DFT results

| Compound | Symmetry | Case | Method | Remark | RPBE activation energy for H2O dissociation from the gas phase [eV] | H2O dissociation TS energy (RPBE) [eV] |
|---|---|---|---|---|---|---|
| Cr8Se13 | C2/m, No. 12 | (100) face | RPBE | on (100), next to Se | 1.61 | 1.61 |